DFT results

LaTeSe2O (P4/nmm), ε_biax = +2.25% in the (001) plane, all other strains zero by MVS → electronic DOS in a window of about ±0.2 eV centered on the Fermi energy 0.166 states/eV per atom
Rb2SiH6 (Fm-3m), keeping the Cs2SiH6 lattice by HSE06 → B_0 9 GPa